Calculated properties

| compound | space group | functional | remark | energy of mixing ΔE_mix (reference states: Ba2PbO4 and Cd2PbO4, both in space group I4/mmm) [meV/atom] |
|---|---|---|---|---|
| tetragonal barium cadmium lead oxide BaCdPbO4 | I4mm, tetragonal | PBE | doubtful: the cell and its end members may not have kept one structure | 31.32 |